formula  symmetry  system  theory  remark  result
Ga-Sn-Bi compound Ga2SnBi2  I4/mmm, no. 139  (1 0 1) facet, 3.7 Å film  PBEsol+D3  doubtful: it includes the strain energy of another functional's geometry  specific surface energy 0.7 J m-2
Sr-Mg-Al compound SrMg6Al2  P4/mmm, no. 123  -  MS-B86bl  -  E_form -0.1 eV per atom
manganese chromium tantalum oxide MnCr2TaO8  -  (010) film, about 10 Å thick (on the ordered crystal's own axes), with S for the outermost O  PBEsol  doubtful: the cells may differ in a second way, such as a distortion that only some of them made, so their differences needn't come from the stated change  density of states N(E) averaged over approximately EF ± 0.2 eV 0.478 states/eV per atom; spin polarization near EF 58.96 %; maximum spin magnetic moment on a single atom 3.442 μB
Hf3Ti2C2N3  R-3m  neutral N vacancy (next to 6 Hf), 40-atom cell  PBEsol  -  density of states N(E) averaged over approximately EF ± 0.4 eV 0.299 states/eV per atom